Calculated properties

crystal	system	method	remark	result
cubic C (100)/Cs₂PtCl₆ (100) heterostructure, coincidence cell 2	-	r2SCAN+rVV10 with HSE06 band edges	-	valence band offset ΔE<sub>v</sub> (positive if lower in Cs<sub>2</sub>PtCl<sub>6</sub>) -0.181 eV; conduction band offset ΔE<sub>c</sub> (positive if lower in Cs<sub>2</sub>PtCl<sub>6</sub>) 1.97 eV
SrSnO<sub>3</sub>(010) [Pnma]/KNbO<sub>3</sub>(100) [Amm2] stack	-	r2SCAN+rVV10 with HSE06 band edges	-	valence band offset ΔE<sub>v</sub> (positive if lower in KNbO<sub>3</sub>) 0.876 eV; conduction band offset ΔE<sub>c</sub> (positive if lower in KNbO<sub>3</sub>) 1.16 eV
K(110)–KTaO<sub>3</sub>(110) interface	-	r2SCAN+rVV10	this method failed a lab check: a work of adhesion's change between two substrates	W<sub>sep</sub> 0.790 J m⁻²; interfacial work of adhesion (bounded above by 2γ of the metal) 0.265 J m⁻²; Young's contact angle 0 deg
(110) CsCl-type TiCo surface	no spin	r²SCAN	-	surface energy σ 1.8 J m⁻²
Ag<sub>3</sub>Sn(001) [Pmmn] on ScAlO<sub>3</sub>(110) [Pnma]	-	r2SCAN+rVV10 with HSE06 band edges	this method failed a lab check: a barrier's change between two metals on one substrate	n-SBH 2.99 eV; p-SBH 3.54 eV
junction between SiGe (Ge content 75%) and Si, (110) orientation, at the in-plane lattice constant of Si<sub>0.5</sub>Ge<sub>0.5</sub>	-	HSE06 + SOC	-	conduction band offset ΔE<sub>c</sub> (positive if lower in Si<sub>0.25</sub>Ge<sub>0.75</sub>) -0.396 eV; valence band offset ΔE<sub>v</sub> (positive if lower in Si) 0.556 eV; calculated bandgap of Si<sub>0.25</sub>Ge<sub>0.75</sub> 0.815 eV; calculated bandgap of Si 0.975 eV
Pd<sub>3</sub>Te<sub>2</sub>(010) [Cmcm] on top of BaTiO<sub>3</sub>(100) [P4mm]	-	r2SCAN+rVV10	this method failed a lab check: work of separation	W<sub>sep</sub> 0.999 J m⁻²
P63/mmc LiNbO2(0001) on P63/mmc BN(0001)	-	r2SCAN+rVV10	-	W<sub>sep</sub> 0.414 J m⁻²; minimum distance across the interface d<sub>min</sub> 2.41 Å; interfacial dipole shift 0.349 eV
FePd(001) [P4/mmm] on top of TaN(100) [Fm-3m]	-	r2SCAN+rVV10	-	W<sub>sep</sub> 3.05 J m⁻²; minimum distance across the interface d<sub>min</sub> 1.98 Å; work function of FePd minus that of TaN 1.16 eV
Mg(10-11) [P6<sub>3</sub>/mmc] on top of TaMoN(001) [P4/nmm]	-	r2SCAN+rVV10	-	W<sub>sep</sub> 1.70 J m⁻²; minimum distance across the interface d<sub>min</sub> 2.15 Å; work function of Mg minus that of TaMoN 1.12 eV
In0.375Ga0.625As/In0.3125Ga0.6875As0.375P0.625 on In0.375Al0.625As(001)	-	HSE06 + SOC	-	conduction band offset ΔE<sub>c</sub> (positive if lower in In<sub>0.375</sub>Ga<sub>0.625</sub>As) 0.360 eV; valence band offset ΔE<sub>v</sub> (positive if lower in In<sub>0.3125</sub>Ga<sub>0.6875</sub>As<sub>0.375</sub>P<sub>0.625</sub>) 0.114 eV; calculated bandgap of In<sub>0.375</sub>Ga<sub>0.625</sub>As 0.726 eV; calculated bandgap of In<sub>0.3125</sub>Ga<sub>0.6875</sub>As<sub>0.375</sub>P<sub>0.625</sub> 1.20 eV
LaTaO<sub>4</sub>(100) [P2<sub>1</sub>/c]/AlAs(110) [F-43m] stack	-	r2SCAN+rVV10 with HSE06 band edges	-	valence band offset ΔE<sub>v</sub> (positive if lower in AlAs) -3.78 eV; conduction band offset ΔE<sub>c</sub> (positive if lower in AlAs) -0.764 eV
Re(0001)–WO<sub>3</sub>(010) interface	-	r2SCAN+rVV10	this method failed a lab check: a work of adhesion's change between two substrates	W<sub>sep</sub> 1.24 J m⁻²; interfacial work of adhesion (bounded above by 2γ of the metal) 1.24 J m⁻²; Young's contact angle 128 deg
AgGaS<sub>2</sub>(101) [I-42d]/TlInSe<sub>2</sub>(211) [I4/mcm] stack	-	r2SCAN+rVV10 with HSE06 band edges	-	valence band offset ΔE<sub>v</sub> (positive if lower in TlInSe<sub>2</sub>) -1.11 eV; conduction band offset ΔE<sub>c</sub> (positive if lower in TlInSe<sub>2</sub>) 0.216 eV
Pm-3m HfRu(100) on Pmn21 Cu2CdSiSe4(010)	-	r2SCAN+rVV10	-	minimum distance across the interface d<sub>min</sub> 2.68 Å; interfacial dipole shift -0.288 eV
MgI<sub>2</sub>/ZrS<sub>2</sub> vdW heterojunction	-	r2SCAN+rVV10 with HSE06 band edges	this method failed a lab check: barrier for holes	valence band offset ΔE<sub>v</sub> (positive if lower in MgI<sub>2</sub>) -0.223 eV
Ta(110)–TiO2-terminated SrTiO<sub>3</sub>(001) interface	-	r2SCAN+rVV10 with HSE06 band edges	-	n-SBH 0.0743 eV
CoPt(001) [P4/mmm] on top of BaO<sub>2</sub>(001) [I4/mmm]	-	r2SCAN+rVV10	-	minimum distance across the interface d<sub>min</sub> 1.83 Å; interfacial dipole shift -0.354 eV
P6/mmm NdGa2(10-12) on F-43m CdSe(100)	-	r2SCAN+rVV10	this method failed a lab check: work of separation	W<sub>sep</sub> 1.77 J m⁻²
Tb(0001) [P6<sub>3</sub>/mmc] on top of Cr(111) [Im-3m]	-	r2SCAN+rVV10	-	W<sub>sep</sub> 3.51 J m⁻²; minimum distance across the interface d<sub>min</sub> 2.62 Å; work function of Tb minus that of Cr -0.402 eV
Fm-3m SrO(100) on Pnma Ca2SiO4(100)	-	r2SCAN+rVV10 with HSE06 band edges	-	valence band offset ΔE<sub>v</sub> (positive if lower in Ca<sub>2</sub>SiO<sub>4</sub>) 1.27 eV; conduction band offset ΔE<sub>c</sub> (positive if lower in Ca<sub>2</sub>SiO<sub>4</sub>) 0.114 eV
Cr(110)–polar orthorhombic hafnia-structured HfO<sub>2</sub>(100) interface	-	r2SCAN+rVV10 with HSE06 band edges	-	n-SBH 1.84 eV
RbHoS<sub>2</sub>(10-14) [R-3m]/WSe<sub>2</sub>(0001) [P6<sub>3</sub>/mmc] stack	-	r2SCAN+rVV10 with HSE06 band edges	4f levels left out	valence band offset ΔE<sub>v</sub> (positive if lower in WSe<sub>2</sub>) -0.159 eV; conduction band offset ΔE<sub>c</sub> (positive if lower in WSe<sub>2</sub>) 1.58 eV
GaPO<sub>4</sub>(0001) [P3<sub>1</sub>21] on top of ZnPdF<sub>6</sub>(0001) [R-3]	-	r2SCAN+rVV10	-	W<sub>sep</sub> 1.92 J m⁻²; minimum distance across the interface d<sub>min</sub> 1.88 Å; interfacial dipole shift 1.15 eV